First-principles data

Q: What does LAK on r2SCAN+rVV10 geometries give for P-3m1 HfS2 doped with 1.7×10^21 cm^-3 V on Hf sites (11.1% substitution) (bulk layered host at its undoped r2SCAN+rVV10 lattice constants, regularly spaced neutral dopants, without spin-orbit effects) (remark: not checked against measurements; the valence band edge is ill-defined)?
A: The mean energy of the minority-spin V d level in the conduction band (above the valence band edge) is 2.13 eV, the bottom of the minority-spin V d level in the conduction band (above the valence band edge) is 1.35 eV, the top of the minority-spin V d level in the conduction band (above the valence band edge) is 3.32 eV, the filling of the minority-spin V d level in the conduction band is 0.0 % and the share on V of the minority-spin V d level in the conduction band is 55 %.